First-principles data

PBE run on V2MnCoAs2 (R3m), -4.5% biaxial strain in the (11-20) plane finished: strain along the (11-20) plane normal = 3.830 %